r2SCAN predicts that a (101)-oriented surface of ordered Mg<sub>0.2</sub>Zn<sub>0.8</sub>Zr [P4/mmm, no. 123] (13.0 Å thick film) has a DOS near E<sub>F</sub> (about ±0.2 eV) of 0.759 states/eV per atom.
r2SCAN gives a neutral vacant silver site (site 2 of 2) in ZnAg<sub>4</sub>Pd<sub>5</sub> [P4/mmm, no. 123] (40-atom host supercell) a DOS near E<sub>F</sub> (about ±0.4 eV) of 0.429 states/eV per atom.
PBEsol predicts that a neutral vacant germanium site (next to 2 Ni, 4 Pt and 2 Ru) in NiPt<sub>4</sub>RuGe<sub>4</sub> [Amm2, no. 38] (30-atom host supercell) has a DOS near E<sub>F</sub> (about ±0.4 eV) of 0.476 states/eV per atom.
WC predicts that GaAuZr [Pnma, no. 62] (remark: doubtful: it includes the strain energy of another functional's geometry) has a heat of formation of -0.67 eV per atom.
MACE-MPA-0 (machine-learned potential) predicts that Ni<sub>4</sub>RhTa [F-43m, no. 216] has a shear modulus (VRH average) of 111.5 GPa, a Young's modulus E in the Hill approximation of 292.0 GPa, a C<sub>11</sub> of 395.6 GPa, a C<sub>12</sub> of 184.0 GPa, a C<sub>44</sub> of 115.5 GPa and a Poisson's ratio (Voigt–Reuss–Hill average) of 0.309.
rVV10 gives ordered In<sub>0.5</sub>Ga<sub>0.5</sub>GeTe<sub>3</sub> [P312, no. 149] a K<sub>0</sub> of 28 GPa.
PBEsol gives RuIr<sub>5</sub>Ta<sub>2</sub>Si<sub>4</sub> [I4/mmm, no. 139] a shear modulus (VRH average) of 132.6 GPa, a Young's modulus E in the Hill approximation of 345.1 GPa, a maximum zone-centre vibrational frequency of the computational cell of 442.1 cm-1, a mixing enthalpy with respect to P4/mmm TaRu<sub>3</sub>Si<sub>2</sub> and P4/mmm TaIr<sub>3</sub>Si<sub>2</sub> of -66.91 meV/atom, a Poisson's ratio (Voigt–Reuss–Hill average) of 0.301 and a longitudinal wave velocity of the polycrystalline aggregate of 5.474 km s⁻¹.
PBEsol gives WTaCN [P-6m2, no. 187] (remark: without LO-TO splitting) a highest phonon wavenumber at q = 0 (without LO–TO splitting) of 743 cm-1.
r2SCAN predicts that a (100)-oriented surface of Fe<sub>7</sub>Mn [Cmmm, no. 65] (4.2 Å thick film) has a work function φ of 3.70 eV.
r2SCAN+SOC predicts that sulfur substituting for carbon in Nb<sub>3</sub>TiCN<sub>3</sub> [Pm-3m, no. 221] (on 1 of 4 sublattice sites) has a DOS near E<sub>F</sub> (about ±0.4 eV) of 0.406 states/eV per atom.
PBEsol predicts that CuSrBaAsO [Pm, no. 6] has a volume per atom of 22.2 Å³/atom.
PET-OMat-S (machine-learned potential) predicts that AlFe<sub>3</sub> [Immm, no. 71] has a shear modulus (VRH average) of 47.60 GPa, a Young's modulus E in the Hill approximation of 127.2 GPa, a C<sub>11</sub> of 256.9 GPa, a C<sub>12</sub> of 7.83 GPa, a C<sub>13</sub> of 124.9 GPa and a C<sub>33</sub> of 139.8 GPa. As measured, AlFe3 (DO3, Fm-3m) has a Young's modulus of 140 GPa (listed for Cr-containing AlFe3 (about 5% Cr, minor Mo, Nb, Zr, B)).
TASK gives aluminum substituting for vanadium in palmierite-type V<sub>2</sub>Sr<sub>3</sub>O<sub>8</sub> (doped with 25% aluminum) a total spin magnetic moment of the cell of 2 Bohr magnetons.
GAM gives a neutral O vacancy (next to 1 Pt and 2 Sn) in a sheet of SnPt2O6 (27-atom cell) (remark: doubtful) an E<sub>vac</sub> − E<sub>VBM</sub> of 6.72 eV.
HSE06 predicts that the (010) surface of CaRhZn [Pnma] (8.7 Å film) (remark: doubtful: it includes the strain energy of another functional's geometry) has a surface energy of 0.96 J m-2.
PBEsol gives a neutral arsenic antisite on the scandium site (next to 3 As and 3 Te) in Sc<sub>8</sub>SiAs<sub>3</sub>Te<sub>4</sub> [R-3m, no. 166] (32-atom simulation cell, with respect to the elemental phases) a formation enthalpy of 3.45 eV.
rSCAN gives In3GaScAlP6 [C2] a computed VBM–CBM gap of 1.74 eV.
r2SCAN predicts that ThPtIn [P-62m] has a lattice constant a of 7.592 Å and a lattice constant c of 4.197 Å. Measurements on it find a = 7.535 Å (Fe2P type, along a).
r2SCAN gives the (010) surface of Y2PdAuAl4 [Amm2] (8.7 Å film) a nearest-neighbor distance averaged over all atoms of 2.680 Å, a film thickness t from the outermost nuclear positions of 6.736 Å and a shortest interatomic distance d<sub>min</sub> of 2.562 Å.
HSE06 predicts that indium substituting for lead (site 1 of 3) in Sn<sub>3</sub>Pb<sub>3</sub>Se<sub>2</sub>Te<sub>4</sub> [Cm, no. 8] (on 1 of 9 sublattice sites) has a computed widest band gap in the vicinity of the Fermi level of 0.432 eV and a computed electronic gap between occupied and empty levels of 0.000 eV.
HSE06+SOC predicts that neutral interstitial Cu (Cu_{i}) in cubic SnBaF6 [Fm-3m, no. 225] (supercell of 32 atoms) (remark: doubtful) has a computed widest band gap in the vicinity of the Fermi level of 1.602 eV.
LAK gives ordered Cs<sub>3</sub>Ta<sub>0.5</sub>Nb<sub>0.5</sub>Po<sub>4</sub> [P-43m, no. 215] (remark: doubtful: it includes the strain energy of another functional's geometry) a mixing enthalpy with respect to I-43m Cs<sub>3</sub>TaPo<sub>4</sub> and I-43m Cs<sub>3</sub>NbPo<sub>4</sub> of 0.019 meV/atom.
N12 predicts that a (10-10)-oriented surface of RhPdSe<sub>3</sub> [R-3, no. 148] (7.3 Å thick film) has a DOS near E<sub>F</sub> (about ±0.2 eV) of 0.594 states/eV per atom.
BEEF-vdW predicts that a neutral vacant niobium site in SnMoNb<sub>6</sub> [Pm-3, no. 200] (32-atom simulation cell, with respect to the elemental phases) (remark: doubtful: it includes the strain energy of another functional's geometry) has a formation enthalpy of 3.05 eV.